First-principles data

According to r2SCAN+SOC, C<sub>B</sub> in BaAg<sub>2</sub>BSe<sub>4</sub> in No. 121 (sublattice concentration 1/4) (remark: doubtful: it includes the strain energy of another functional's geometry) has an energy of substitution of 2.5 eV.

According to r²SCAN, MgYRh<sub>2</sub>Si<sub>2</sub> in No. 12 has an atomic volume of 17 Å3/atom.

According to HISS, In2GaAl3N6 in R3 has a computed widest band gap in the vicinity of the Fermi level of 3.519 eV and a computed gap between the highest occupied and lowest unoccupied levels of 3.519 eV.

According to MS1, a neutral Ti-on-Rh antisite in Ti2Fe2IrRhAl2 in P-4m2 (32-atom cell) has a net μ<sub>spin</sub> per cell of 1 Bohr magnetons and a maximum spin magnetic moment on a single atom of 0.695 Bohr magnetons.

At the PBE0@PBE level, the (111) face of vacancy-ordered double perovskite cesium hexabromostannate(IV) in No. 225 (t<sub>film</sub> = 6.2 Å) shows a computed E<sub>g</sub> of 3.7 eV.

At the PBEsol level, N<sub>i</sub>[0] in TaW in No. 2 (tungsten-rich, 32 atoms/cell) shows a formation energy E<sub>f</sub> of -1.9 eV.

According to HSE06, Au<sub>Ti</sub> in ilmenite nickel titanium trioxide in No. 148 (sublattice concentration 1/8) (remark: doubtful) has a computed widest band gap in the vicinity of the Fermi level of 1.151 eV.

At the HISS level, a MgHg<sub>2</sub>S<sub>3</sub>(010) slab in No. 44 (t<sub>film</sub> = 18.4 Å) shows a CBM depth below vacuum of 4.8 eV.

At the PBEsol level, Ba<sub>5</sub>Pt<sub>2</sub>In in No. 69 shows a density of states N(E) averaged over approximately E<sub>F</sub> ± 0.4 eV of 0.767 states/eV per atom.

At the HSE06 level, a Ti<sub>6</sub>Ir<sub>5</sub>(010) slab in No. 65 (t<sub>film</sub> = 6.3 Å) (remark: doubtful: it includes the strain energy of another functional's geometry) shows a surface energy γ of 2.0 J/m².

At the rev-vdW-DF2 level, Sn<sub>4</sub>SO<sub>2</sub>Se<sub>3</sub>Te<sub>2</sub> in No. 6 shows an atomic volume of 26 Å3/atom.

According to HSE06, Zr<sub>Ca</sub> in Ca<sub>2</sub>AuZn<sub>4</sub>Si<sub>3</sub> in No. 115 (sublattice concentration 1/8) has a density of states N(E) averaged over approximately E<sub>F</sub> ± 0.4 eV of 0.217 states/eV per atom.